First-principles data

compound  space group  functional  result
LiTl2YbCl6  P2_1/c, #14  r2SCAN+rVV10  Cl 3p orbital occupancy per atom 5.5; normalized first moment of the occupied Cl 3p projected density of states about the VBM -1.76 eV
ZrTi6Sn6  P6/mmm, #191  DFT-r2SCAN  Sn 5p orbital occupancy per atom 2.9; centroid of the occupied Sn 5p PDOS (EF = 0) -2.66 eV
NbPt12In3  P4/mmm, #123  DFT-r2SCAN  Nb 4d orbital occupancy per atom 4.0; centroid of the occupied Nb 4d PDOS (EF = 0) -3.95 eV; Pt 5d orbital occupancy per atom 9.0; centroid of the occupied Pt 5d PDOS (EF = 0) -3.35 eV; In 5s orbital occupancy per atom 1.2; centroid of the occupied In 5s PDOS (EF = 0) -6.38 eV
La2Ag3ZnIn4  P-4m2, #115  DFT-r2SCAN  La 5d orbital occupancy per atom 2.1; centroid of the occupied La 5d PDOS (EF = 0) -1.81 eV; La 4f orbital occupancy per atom 0.1; centroid of the occupied La 4f PDOS (EF = 0) -1.28 eV; Ag 4d orbital occupancy per atom 9.7; centroid of the occupied Ag 4d PDOS (EF = 0) -5.17 eV
C8H8BF2LiN2O4  P2_1/m, #11  r2SCAN+rVV10  N 2p orbital occupancy per atom 3.6; normalized first moment of the occupied N 2p projected density of states about the VBM -2.28 eV; H 1s orbital occupancy per atom 0.7; normalized first moment of the occupied H 1s projected density of states about the VBM -3.98 eV; F 2p orbital occupancy per atom 5.5; normalized first moment of the occupied F 2p projected density of states about the VBM -4.12 eV
Y3Co2Ga  P4/mmm, #123  DFT-r2SCAN  Ga 4p orbital occupancy per atom 2.3; centroid of the occupied Ga 4p PDOS (EF = 0) -1.84 eV
Na2Cu2NpSe4  C2/m  DFT-r2SCAN  Cu 3d orbital occupancy per atom 9.7; normalized first moment of the occupied Cu 3d projected density of states about the VBM -2.22 eV; Np 6d orbital occupancy per atom 2.4; Np 5f orbital occupancy per atom 4.0; normalized first moment of the occupied Np 5f projected density of states about the VBM -1.26 eV; Se 4p orbital occupancy per atom 4.8
LiAc2USe6  R3, #146  r2SCAN+rVV10  Ac 6d orbital occupancy per atom 1.7; Ac 5f orbital occupancy per atom 0.4; normalized first moment of the occupied Ac 5f projected density of states about the VBM -2.70 eV; U 6d orbital occupancy per atom 2.7; U 5f orbital occupancy per atom 2.9; normalized first moment of the occupied U 5f projected density of states about the VBM -0.63 eV
Ca2Ni15Zn2  R-3m, #166  DFT-r2SCAN  Ni 3d orbital occupancy per atom 8.9; centroid of the occupied Ni 3d PDOS (EF = 0) -2.00 eV; Zn 3d orbital occupancy per atom 10; centroid of the occupied Zn 3d PDOS (EF = 0) -7.56 eV
Li4TiTcO6  C2, #5  DFT-r2SCAN  Ti 3d orbital occupancy per atom 2.0; normalized first moment of the occupied Ti 3d projected density of states about the VBM -4.57 eV; Tc 4d orbital occupancy per atom 4.8; normalized first moment of the occupied Tc 4d projected density of states about the VBM -3.46 eV; O 2p orbital occupancy per atom 5.1; normalized first moment of the occupied O 2p projected density of states about the VBM -3.70 eV
Ti2IrPdGa2  P-6m2, #187  DFT-r2SCAN  Ti 3d orbital occupancy per atom 2.8; centroid of the occupied Ti 3d PDOS (EF = 0) -2.02 eV; Ir 5d orbital occupancy per atom 8.0; centroid of the occupied Ir 5d PDOS (EF = 0) -3.26 eV; Pd 4d orbital occupancy per atom 9.2; centroid of the occupied Pd 4d PDOS (EF = 0) -3.88 eV
Ag2CdGeTe2Se2  C2, #5  r2SCAN+rVV10  Ge 4p orbital occupancy per atom 2.3; Te 5s orbital occupancy per atom 1.8; normalized first moment of the occupied Te 5s projected density of states about the VBM -11.24 eV; Te 5p orbital occupancy per atom 4.6; normalized first moment of the occupied Te 5p projected density of states about the VBM -2.60 eV; Se 4p orbital occupancy per atom 4.7